Simulation summary

With PET-OMAD-S (machine-learned potential), we obtain for BaRu2AsP (I4mm) (remark: without LO-TO splitting) a highest-frequency Γ mode without LO–TO splitting of 364 cm-1.

With HSE06, we obtain for alpha-Ti (-2.4% uniaxial deformation along [1-100]) a density of states within about 0.2 eV of the Fermi energy of 0.565 states/eV per atom and an average electron speed at the Fermi level of 4.157 10⁵ m/s.

With LDA, we obtain for BaScSn (No. 129) a formation energy per atom of -0.63 eV atom⁻¹.

With PBEsol, we obtain for Ge7SSe5Te (R3m) a formation energy per atom of -0.22 eV atom⁻¹.